DFT results

We ran CAM-B3LYP on the point defect V_S⁰ in Al₂CaS₂Se₂ in #66 (56-site supercell) and found that its computed widest gap near the Fermi level is 5.867 eV and its computed gap between filled and empty levels is 5.867 eV.

When ordered In₀.₃₇₅Ga₀.₂₅Al₀.₃₇₅As in #8 is calculated with GGA-PBEsol, the computed widest gap near the Fermi level is 0.401 eV and the computed gap between filled and empty levels is 0.401 eV.

When ordered In₀.₆Ga₀.₄Te(001) in #139 (15.0 Å thick layer) is calculated with PET-OMat-S (machine-learned potential), the surface energy is 0.14 J/m2.

When NiRhSi₄ in #12 is calculated with GGA-PBEsol, the volume is 14.1 Å³/atom.

We ran r2SCAN meta-GGA on the point defect W_Si in BC8 silicon (1 out of 64) (remark: doubtful: the moment doesn't fit the electron count, so bands are partly filled on this k-mesh) and found that its computed gap between filled and empty levels is 0.000 eV.

When In substituting for Cu in Pt2CuAl in P4/mmm (1 in 8) is calculated with r2SCAN meta-GGA, the substitution energy is 0.29 eV.

When the point defect Gaᵢ⁰ in GaZn₃Pd₄Ba₂ in #115 (30-atom cell, μ_i = μ_i(pure element)) is calculated with PET-OMAD-S (machine-learned potential), the defect formation energy is 0.87 eV.

We ran r2SCAN meta-GGA on the point defect Re_Pd in B2 CuPd (1 out of 16) and found that its lattice constant a is 2.977 Å, its mean distance from the doped site to its 8 nearest neighbours is 2.572 Å and its change in volume per atom is -0.253 %.

We ran GGA-PBEsol on SnZrHf(100) in #129 (4.1 Å thick layer) and found that its work function is 3.79 eV.

When CrCuSrAs₂(100) in #119 (4.0 Å thick layer) is calculated with GGA-PBEsol, the density of states within about 0.2 eV of the Fermi level is 0.300 states/eV per atom, the spin polarisation near the Fermi level is 100 % and the largest spin moment on one atom is 2.936 μB.

We ran GGA-PBEsol on Pb₂MgSSe₂(11-20) in #156 (10.2 Å thick layer) and found that its surface energy is 0.46 J/m2.

We ran r2SCAN meta-GGA on V substituting for Hf in Mg2HfSnO6 in R3 (1 in 4) and found that its net spin moment of the cell is 1 μB and its largest spin moment on one atom is 0.886 μB.

When Pt₃PdGe₂ in #26 is calculated with GGA-PBEsol, the computed band gap is 0.00 eV.

When Ba2SrFe2PbO9 in P-3m1 is calculated with BLYP, the density of states within about 0.4 eV of the Fermi level is 0.244 states/eV per atom, the spin polarisation near the Fermi level is -22.66 % and the largest spin moment on one atom is 2.953 μB.

When ReI3 in P21/m is calculated with rVV10, the energy of formation is -0.40 eV/atom. Measurements on ReI3 (phase not stated) find a formation enthalpy of -0.0259 eV/atom (single crystal, 298 K).

We ran r2SCAN meta-GGA on a neutral Sc vacancy (site 1 of 3) in Sc3PTe in P-1 (30-atom cell) and found that its mean outward shift of the defect site's first shell of neighbours is 0.092 Å and its largest shift of a host atom is 0.192 Å.

We ran HISS+SOC on AuK₅Cl₄(010) in #12 (6.7 Å thick layer) and found that its electron affinity is 1.37 eV.

When D019 trititanium aluminide(10-10) (9.9 Å thick layer) is calculated with PET-OMAD-S (machine-learned potential), the surface energy is 2.13 J/m2.

When the point defect Zr_Lu⁰ (site 1 of 2) in Zr₃Lu₄O₁₂ in #2 (38-site supercell) is calculated with PBE0, the computed widest gap near the Fermi level is 4.544 eV, the computed gap between filled and empty levels is 2.000 eV, the net spin moment of the cell is 1 μB and the largest spin moment on one atom is 0.284 μB.

We ran r2SCAN meta-GGA on Rh₂CuSe₄ in #141 and found that its density of states within about 0.4 eV of the Fermi level is 0.453 states/eV per atom.

We ran GGA-PBEsol on the point defect Ag_Cu in CuNi₃CaB in #191 (1 out of 6) and found that its density of states within about 0.4 eV of the Fermi level is 0.376 states/eV per atom.

When the point defect V_Cu⁰ (site 3 of 6) in Ga₃Cu₁₁ in #6 (28-site supercell) is calculated with GGA-PBEsol, the density of states within about 0.4 eV of the Fermi level is 0.308 states/eV per atom.

When Co₃RhMn₄(100) in #139 (6.1 Å thick layer) is calculated with HSE06 hybrid DFT, the computed band gap is 0.00 eV.

When the (11-20) surface of MnPbTeO6 in P312 (5.1 Å film) is calculated with HSE06 hybrid DFT (remark: not the ground state; doubtful: the result may have an error that comes from the set-up or the analysis), the largest spin moment on one atom is 2.516 μB.